First-principles data

With r2SCAN meta-GGA, we obtain for Ta2Ir2GaSb (I-42d) a nearest neighbours (Ta–Ir) of 2.59 Å, a nearest neighbours (Ir–Ga) of 2.63 Å and a nearest neighbours (Ir–Sb) of 2.65 Å.
With r2SCAN meta-GGA, we obtain for Ba2Sn5Ge (I4mm) a nearest neighbours (Sn–Ge) of 2.96 Å and a nearest neighbours (Ba–Sn) of 3.62 Å.
With r2SCAN meta-GGA, we obtain for HfRhAu (I4mm) a nearest neighbours (Hf–Rh) of 2.73 Å and a nearest neighbours (Rh–Au) of 2.85 Å.
With r²SCAN+U, we obtain for BaLa4Cu5O12 (P4/m) a nearest neighbours (Cu–O) of 1.90 Å, a nearest neighbours (La–O) of 2.43 Å and a nearest neighbours (Ba–O) of 2.94 Å.
With r2SCAN meta-GGA, we obtain for Sc12Co6Sn (Im-3) a nearest neighbours (Co–Co) of 2.13 Å, a nearest neighbours (Sc–Co) of 2.46 Å and a nearest neighbours (Sc–Sn) of 3.21 Å.
Calculations on TiAuGa (P63/mmc) with r2SCAN meta-GGA yield a nearest neighbours (Au–Ga) of 2.53 Å and a nearest neighbours (Ti–Au) of 2.93 Å.
With r²SCAN+rVV10, we obtain for C28H18N4O8Zn2 (P-1) a nearest neighbours (H–C) of 1.07 Å, a nearest neighbours (C–O) of 1.24 Å, a nearest neighbours (N–C) of 1.32 Å, a nearest neighbours (C–C) of 1.36 Å and a nearest neighbours (Zn–O) of 1.92 Å.
With r²SCAN+U, we obtain for KPu2Cl6 (P-31m) a nearest neighbours (Pu–Cl) of 2.81 Å and a nearest neighbours (K–Cl) of 3.17 Å.
Calculations on C13H14N2O (P-1) with r²SCAN+rVV10 yield a nearest neighbours (C–H) of 1.08 Å, a nearest neighbours (C–O) of 1.22 Å, a nearest neighbours (C–N) of 1.31 Å and a nearest neighbours (C–C) of 1.36 Å.
With r2SCAN meta-GGA, we obtain for V4ZnInC2 (P-6m2) a nearest neighbours (V–C) of 2.01 Å, a nearest neighbours (V–Zn) of 2.73 Å and a nearest neighbours (V–In) of 2.91 Å.
Calculations on Zr5Zn4Al (P4/mmm) with r2SCAN meta-GGA yield a nearest neighbours (Zr–Zn) of 2.86 Å and a nearest neighbours (Zr–Al) of 2.95 Å.
Calculations on Pd6AgAu5 (Cmmm) with r2SCAN meta-GGA yield a nearest neighbours (Pd–Au) of 2.75 Å and a nearest neighbours (Pd–Ag) of 2.77 Å.